DFT results

1. TaVB₄ in P6/mmm, No. 191, 1 + 1 superlattice: GGA-PBEsol ρ × λ parallel to the c axis 7.942 10⁻¹⁶ Ω m²
2. Y₂NiGa in P4/mmm, No. 123: r²SCAN ρ × λ parallel to the c axis 27.46 10⁻¹⁶ Ω m²
3. MgLaPd2Si in I-4m2, on the lattice of MgLaPd2Ga: GGA-PBEsol ρ × λ parallel to the c axis 19.07 10⁻¹⁶ Ω m²
4. Li₂In in I4/mmm, No. 139, on the lattice of Mg2In: GGA-PBEsol ρ × λ parallel to the c axis 18.01 10⁻¹⁶ Ω m²
5. CoAuIn₃ in P3m1, No. 156, at 3 GPa: GGA-PBEsol ρ × λ parallel to the c axis 30.71 10⁻¹⁶ Ω m²
6. Y₃Au₂Si in P4/mmm, No. 123: GGA-PBEsol ρ × λ parallel to the c axis 20.65 10⁻¹⁶ Ω m²
7. Zr2InZn in P4/mmm: GGA-PBEsol (remark: doubtful) ρ × λ parallel to the c axis 30.51 10⁻¹⁶ Ω m²
8. Au₅Cu in P6̄2m, No. 189, on the lattice of Au5Ag: GGA-PBEsol ρ × λ parallel to the c axis 9.342 10⁻¹⁶ Ω m²
9. PtAl in P3m1, No. 156: GGA-PBEsol ρ × λ parallel to the c axis 18.69 10⁻¹⁶ Ω m²
10. In₃TeSeS in P3m1, No. 156: GGA-PBEsol ρ × λ parallel to the c axis 13.41 10⁻¹⁶ Ω m², Poisson's ratio (Hill) 0.377, aggregate compressional wave velocity VP 3.348 km s⁻¹, speed of sound (shear waves, polycrystal) 1.486 km s⁻¹, Debye temperature ΘD from the average sound velocity 170.5 K
11. BaLaSi₂Ge₂ in P3̄m1, No. 164: r²SCAN ρ × λ parallel to the c axis 33.87 10⁻¹⁶ Ω m²
12. LaNi2P2 in I4/mmm, +2% biaxial strain in the (001) plane, other dimensions held: r²SCAN ρ × λ parallel to the c axis 13.10 10⁻¹⁶ Ω m², E_strain 11.91 meV atom⁻¹, average in-plane stress (tensile positive) 5.790 GPa
13. LiAuSn in P6₃/mmc, No. 194: r²SCAN ρ × λ parallel to the c axis 10.30 10⁻¹⁶ Ω m²
14. Ca₄SnP in P4/mmm, No. 123: r²SCAN ρ × λ parallel to the c axis 27.38 10⁻¹⁶ Ω m²
15. Zn₂PtAg in P4/mmm, No. 123: r²SCAN ρ × λ parallel to the c axis 9.272 10⁻¹⁶ Ω m²
16. Mg₂NbAg₃ in P4/mmm, No. 123, on the lattice of Mg2NbPd3: GGA-PBEsol ρ × λ parallel to the c axis 21.38 10⁻¹⁶ Ω m²
17. Ba₂Zn₂SiAl in P6̄m2, No. 187: GGA-PBEsol (remark: doubtful: two programs disagree under PBEsol) ρ × λ parallel to the c axis 258.0 10⁻¹⁶ Ω m²
18. Ru₄RhPt in P6̄m2, No. 187: r²SCAN ρ × λ parallel to the c axis 6.541 10⁻¹⁶ Ω m²
19. CaGeO in P4/nmm, No. 129, on the lattice of CaGeN: r²SCAN ρ × λ parallel to the c axis 39.44 10⁻¹⁶ Ω m²
20. Ca2Sn2GeP in P4mm: r²SCAN ρ × λ parallel to the c axis 57.15 10⁻¹⁶ Ω m²
21. Ga₄Si in I4/m, No. 87: GGA-PBEsol ρ × λ parallel to the c axis 5.988 10⁻¹⁶ Ω m²
22. Y₂S in P4/nmm, No. 129: r²SCAN ρ × λ parallel to the c axis 26.04 10⁻¹⁶ Ω m²
23. infinite-layer SrCuO₂: r²SCAN ρ × λ parallel to the c axis 2224 10⁻¹⁶ Ω m²
24. PdNiAgIn2 in P3m1, at 4 GPa: r²SCAN ρ × λ parallel to the c axis 9.431 10⁻¹⁶ Ω m²